First-principles data

SrH₂S₂ (P3̄m1), neutral S vacancy defect (Vac_{S}), 45-atom simulation cell / HSE06+D3(BJ) / calculated widest gap near the Fermi level: 4.607 eV / calculated gap between filled and empty levels: 4.607 eV
Ge₅Si₃ (Amm2) / evGW0@r2SCAN / calculated widest gap near the Fermi level: 0.751 eV / calculated gap between filled and empty levels: 0.751 eV
InAl₅P₅Sb (Cm), As atom occupying a P lattice site (As_{P}) (site 2 of 5), 1 of 15 replaced / hybrid DFT (HSE06) / calculated widest gap near the Fermi level: 1.407 eV / calculated gap between filled and empty levels: 1.407 eV
K₂SrSnBr₆ (R3), Sb atom occupying a Sn lattice site (Sb_{Sn}), 1 of 4 replaced / hybrid DFT (HSE06) / calculated widest gap near the Fermi level: 1.938 eV / calculated gap between filled and empty levels: 1.938 eV / net spin moment of the cell: 1 μB / largest spin moment on one atom: 0.466 μB